DFT results

a calculation of effective masses (r2SCAN on HSE06's structure, without spin-orbit coupling) gives Be2Si3CN4 [F222] a conduction-band density of states effective mass of 0.38 m₀, a valence-band DOS effective mass of 2.39 m₀, an average hole effective mass of 1.32 m₀, a minimum energy separation to the next conduction band for states near the CBM of 0.58 eV, a minimum directional electron effective mass of 0.30 m₀ and an electron effective mass in the heaviest direction of 0.59 m₀.
r2SCAN+rVV10 predicts that CaLu2Te4 [R-3m] has a shear modulus of 19 GPa and an elastic modulus (E) of 47 GPa.
DFT-r2SCAN gives the WNiPd (031) surface [Pmmn] (spin polarization neglected) an E_vac − E_F of 4.92 eV.
r2SCAN+U predicts that Mn3Si2O(PO4)6 [P-31c] has an average volume per atom of 12.7 Å³ per atom.
r2SCAN+U+rVV10 gives NiTcSbO7 [P-3] a density of 4.93 g/cc and a decomposition energy (negative if stable) of 48 meV per atom.
r2SCAN+U gives NiGeTeO6 [P312] a density of 6.18 g/cc and a decomposition energy (negative if stable) of 19 meV per atom.
DFT-r2SCAN predicts that a dilute O solute in Re4RuC3 [P-6m2] has an E_sol(O_C) of -1.16 eV, a ΔH_sol(O on C site) at saturation of 1.25 eV and a change in supercell volume on replacing one carbon atom with oxygen of 2.4 Å3.
DFT-HSE06 gives In7Ga8Al16IrO48 [P2] an average volume per atom of 11.5 Å³ per atom.